{"compound": "Ti5WRu6", "space_group": "Immm", "system": "(001) surface, 12.9 Å film", "method": "HSE06", "density of states within about 0.2 eV of the Fermi level [states/eV per atom]": 0.503}
{"compound": "LaIrAl3", "system": "thin film exposing the (100) face, ~9 Å thick, outermost Al replaced by Ge", "method": "rev-vdW-DF2", "remark": "doubtful", "density of states within about 0.2 eV of the Fermi level [states/eV per atom]": 0.653}
{"compound": "(101) Sc5IrNi4 surface", "space_group": "P4/mmm", "system": "9.2-Å-thick slab", "method": "HSEsol+SOC", "density of states within about 0.2 eV of the Fermi level [states/eV per atom]": 0.442}
{"compound": "(110) LaPd2GeSb surface", "space_group": "P4/nmm", "system": "4.5-Å-thick slab", "method": "HSE06", "density of states within about 0.2 eV of the Fermi level [states/eV per atom]": 0.488}
{"compound": "(100) ZrCuSi2 surface", "space_group": "P4/nmm", "system": "7.4-Å-thick slab", "method": "LDA", "remark": "doubtful", "density of states within about 0.2 eV of the Fermi level [states/eV per atom]": 0.557}
{"compound": "MgScZr", "system": "thin film exposing the (100) face, ~8 Å thick", "method": "GGA-PBEsol", "density of states within about 0.2 eV of the Fermi level [states/eV per atom]": 1.105}
{"compound": "(110) Y2AuAg3 surface", "space_group": "P4mm", "system": "7.8-Å-thick slab", "method": "r2SCAN+SOC", "density of states within about 0.2 eV of the Fermi level [states/eV per atom]": 0.671}
{"compound": "(0001) Pt4B surface", "space_group": "R-3m", "system": "21.0-Å-thick slab", "method": "r2SCAN+SOC", "density of states within about 0.2 eV of the Fermi level [states/eV per atom]": 0.665}
{"compound": "La3RhNi2Sn3", "system": "thin film exposing the (10-10) face, approximately 13 Å thick, indexed in the ordered unit cell, with Pr on the outermost La sites", "method": "GGA-PBEsol", "density of states within about 0.2 eV of the Fermi level [states/eV per atom]": 1.417, "spin polarisation near the Fermi level [%]": 60.64, "largest spin moment on one atom [μB]": 2.167}
{"compound": "BaYPt2", "space_group": "P4/mmm", "method": "HSE06", "density of states within about 0.2 eV of the Fermi level [states/eV per atom]": 0.371, "mean Fermi velocity [10⁵ m/s]": 7.558}
{"compound": "TaPt5", "system": "thin film exposing the (110) face, ≈14-Å-thick layer, film plane {311} in the underlying cubic frame", "method": "HSE06", "density of states within about 0.2 eV of the Fermi level [states/eV per atom]": 0.451}
{"compound": "(10-11) Au3In3Sn surface", "space_group": "R-3", "system": "13.1-Å-thick slab", "method": "r2SCAN+SOC", "remark": "doubtful", "density of states within about 0.2 eV of the Fermi level [states/eV per atom]": 0.379}
{"compound": "(100) SrAuZn2Sn surface", "space_group": "I4mm", "system": "6.7-Å-thick slab", "method": "r²SCAN", "density of states within about 0.2 eV of the Fermi level [states/eV per atom]": 0.508}
{"compound": "(10-10) Mg4Pt2PdAu surface", "space_group": "R-3m", "system": "5.2-Å-thick slab", "method": "r2SCAN+SOC", "density of states within about 0.2 eV of the Fermi level [states/eV per atom]": 0.321}
{"compound": "RhPt2Zn", "space_group": "R-3m", "method": "HSE06", "density of states within about 0.2 eV of the Fermi level [states/eV per atom]": 0.396, "spin polarisation near the Fermi level [%]": -29.89, "largest spin moment on one atom [μB]": 1.226}
{"compound": "(110) YScCu2 surface", "space_group": "P4/mmm", "system": "4.7-Å-thick slab", "method": "LDA", "remark": "doubtful", "density of states within about 0.2 eV of the Fermi level [states/eV per atom]": 1.135}